CaLaCrVO6 (Pc) by r2SCAN+U -> effective mass of electrons along the crystallographic b axis 3.9 m0, electron effective mass along a 5.1 m0
Co3VSe2S2 (Cmm2) by DFT (r2SCAN) -> effective mass of electrons along the crystallographic b axis 2.1 m0, electron effective mass along a 2.8 m0, effective electron mass in the c direction 6.7 m0
Sr(NH3)2Cl2 (C2/m) by r2SCAN+rVV10 -> electron effective mass me* at 2° from c 0.47 m0, effective mass of electrons in the plane perpendicular to that direction 0.49 m0
Eu3GdV4O16 (C222) by DFT (r2SCAN) -> electron effective mass along a 11 m0